Calculated properties

YHfInAl (space group P4mm, No. 99) by WC -> near-Fermi-level density of states (DOS, window half-width ≈ 0.2 eV) 0.937 states/eV per atom
NaKH₂ (space group R3m, No. 160) by vdW-DF -> orientationally averaged effective hole mass (harmonic average) 1.645 m0